Computed values

| Formula | Space group | System | Method | Result |
|---|---|---|---|---|
| monoclinic Mg4MnO5 | C2/m | T/K = 300 | r2SCAN+U | κ_L along a 17 W m-1 K-1; lattice thermal conductivity along the b axis 22 W m-1 K-1; c-axis phonon thermal conductivity k_ph 14 W m-1 K-1 |
| trigonal NaMnCrF6 | P321 | T/K = 300 | r2SCAN+U | κ_L along a 2.3 W m-1 K-1; lattice thermal conductivity along the b axis 2.3 W m-1 K-1; c-axis phonon thermal conductivity k_ph 1.8 W m-1 K-1 |
| orthorhombic BaGdCuSe3 | Cmcm | T/K = 600 | r2SCAN+rVV10 | lattice thermal conductivity 1.0 W m-1 K-1; isotopically pure lattice thermal conductivity 1.0 W m-1 K-1; lattice thermal conductivity including grain-boundary scattering (100 nm grains) 0.87 W m-1 K-1; thermal diffusivity α (lattice only) 0.64 mm²/s; C_V/V 1.59 MJ/(m³ K); heat-capacity-weighted anharmonic phonon linewidth as a percentage of frequency 6.2 |
| orthorhombic MgB4 | Pnma | T/K = 600 | r²SCAN | lattice thermal conductivity 7.1 W m-1 K-1; isotopically pure lattice thermal conductivity 7.5 W m-1 K-1; lattice thermal conductivity including grain-boundary scattering (100 nm grains) 5.9 W m-1 K-1; thermal diffusivity α (lattice only) 1.8 mm²/s; C_V/V 3.87 MJ/(m³ K); heat-capacity-weighted anharmonic phonon linewidth as a percentage of frequency 2.3 |
| olivine-type Ca2GeS4 | - | T/K = 600 | r2SCAN+rVV10 | κ_L along a 1.4 W m-1 K-1; lattice thermal conductivity along the b axis 2.0 W m-1 K-1; c-axis phonon thermal conductivity k_ph 2.5 W m-1 K-1 |
| LiCrSnS4 | Imma | at 300 K | r²SCAN | κ_L along a 11 W m-1 K-1; lattice thermal conductivity along the b axis 10 W m-1 K-1; c-axis phonon thermal conductivity k_ph 9.8 W m-1 K-1 |
| Cu4O3 | I41/amd | at 600 K | r²SCAN | lattice thermal conductivity 6.6 W m-1 K-1; isotopically pure lattice thermal conductivity 6.7 W m-1 K-1; lattice thermal conductivity including grain-boundary scattering (100 nm grains) 5.1 W m-1 K-1; thermal diffusivity α (lattice only) 2.0 mm²/s; C_V/V 3.29 MJ/(m³ K); heat-capacity-weighted anharmonic phonon linewidth as a percentage of frequency 2.9 |
| wolframite-type MnMoO4 | P2/c | at 600 K | r2SCAN+U | κ_L along a 2.5 W m-1 K-1; lattice thermal conductivity along the b axis 1.6 W m-1 K-1; c-axis phonon thermal conductivity k_ph 3.8 W m-1 K-1 |